Calculated properties

PET-OMAD-S (machine-learned potential) predicts that Ga₃In₄N₂As₅ in R3m, No. 160 (remark: doubtful: the cell is unstable against strain in DFT) has a c11 of 40.69 GPa, a c12 of 94.89 GPa, a c13 of 44.51 GPa, a c33 of 143.6 GPa and a c44 of 24.30 GPa.

GGA-PBEsol predicts that Zn₄CsP₂As in P4/mmm, No. 123 (remark: doubtful: differences from other cells or methods may come from unequal k-meshes, smearings or other settings) has a c11 of 99.55 GPa, a c12 of 18.94 GPa and a c13 of 23.71 GPa.